Simulation summary

compound, space group, case, functional, remark, result
sapphire (Al2O3), -, "substitutional hafnium impurity at the aluminum site paired with a missing oxygen atom (Hf_Al–v_O), charge 0, spin 1/2, about C1 symmetry, nucleus: Al with 5 O at 1.88 to 2.02 Å, 2.91 Å from the atom with the most spin", HSE, -, ²⁷Al quadrupolar coupling constant -6.23 MHz; nuclear quadrupole coupling asymmetry η 0.42; atomic spin population (Voronoi partitioning) 0.103 electrons; l = 0 projected spin population in the atom's PAW sphere 0.019 electrons; integrated p spin density inside the atomic PAW sphere 0.019 electrons; d-projected spin magnetization within the atom's PAW sphere 0.005 electrons
ZrSiO4, I4_1/amd, "substitutional lanthanum impurity at the zirconium site paired with a substitutional lanthanum impurity at the zirconium site (La_Zr–La_Zr), charge -1, spin 1/2, about Cs symmetry, nucleus: Si with 4 O at 1.60 to 1.62 Å, 1.62 Å from the atom with the most spin", DD-PBE0 on HSE06 geometries, the isotropic part lacks core polarization, ²⁹Si a_iso 25.3 MHz; b(²⁹Si) (A∥ = a + 2b) -0.58 MHz
hexagonal La2O3, P-3m1, "Zr on La's site next to interstitial H, charge -2", r²SCAN, -, "net Bader charge of one oxygen atom located 0.4 Å from the centre of the defect -1.38 e; net Bader charge of one lanthanum atom located 2.2 Å from the centre of the defect 2.05 e; net Bader charge of one lanthanum atom located 2.4 Å from the centre of the defect 2.07 e; net Bader charge of one lanthanum atom located 2.5 Å from the centre of the defect 2.07 e; net Bader charge of one oxygen atom located 2.5 Å from the centre of the defect -1.38 e; avg. Bader charge (2 O sites, 2.9 Å from defect center) -1.36 e"
cubic Y2O3, Ia-3, "Zn on Y's site, on the Y site with 6 O neighbours at a mean 2.28 Å, net spin 0 μB at charge -1 and 1 μB at charge -2", r²SCAN, it has rearranged away from the named sites; one charge is never the lowest (negative U); one charge would lose its carrier to a band; such values missed their lab check, Franck–Condon relaxation energy in charge state -1 after a vertical transition from charge state -2 1.73 eV
amorphous InGaZnO_x (In/Ga/Zn molar ratio 1/2/1), -, "O atom (bonded to 1 In and 2 Ga; 3.02 Å from the defect) at interstitial H (charge -1; as a hydroxyl; nearest metals Ga at 2.4 Å, Zn at 2.6 Å, In at 3.0 Å, Ga at 3.1 Å and Ga at 3.5 Å)", r²SCAN, "not checked against measurements; a learned potential made the glass; it may ionize in a larger cell; metals trap two of the electrons, and in HSE06 such forms are almost never as stable as charge +1; without the cell's charged background, about 0.2 eV higher per unit of positive charge; with the core hole its sign may differ", "O 1s binding energy shift in the initial-state approximation, relative to the O mean in the pristine film -0.42 eV; initial-state contribution to the O 1s binding energy shift, referenced to the same atom with no defect present -0.11 eV"
otherwise hydrogen-terminated Ge(110) surface, -, "band of the bend of GeH bonded to three Ge (2 modes per cell) beside the reacting site before the step SiH3CH3(g) → SiH2CH3* + H* (at two bonded surface atoms (bare Ge and bare Ge)), 1.4 nm² cell", rev-vdW-DF2, not checked against measurements, I_IR per cell (E ⊥ surface) 1.6 km/mol
Sb_5 cluster on Ru(0001) fully covered with H occupying the fcc hollow sites, -, unreacted with the surface, RPBE, "the same calculation in r2SCAN+rVV10 missed its lab check; a larger cell may hold a lower, longer shape", heaped or upright minus flat-lying energy difference 1.12 eV
lone Hf adatom at a step of Cu(100) whose edge runs along a close-packed row, -, -, transition-state theory on PBEsol with r2SCAN+rVV10's prefactor, "the same calculation in r2SCAN+rVV10 missed its lab check on barriers; the adatom is metastable, as it's lower once it enters or rearranges the surface; the prefactor is assumed, and may be tenfold off", step-edge exchange rate per path for adatom descent at 25 °C 2.3e+07 s⁻¹; step-edge exchange rate per path for adatom descent at 100 °C 2.2e+08 s⁻¹; step-edge exchange rate per path for adatom descent at 250 °C 2.9e+09 s⁻¹; step-edge exchange rate per path for adatom descent at 400 °C 1.2e+10 s⁻¹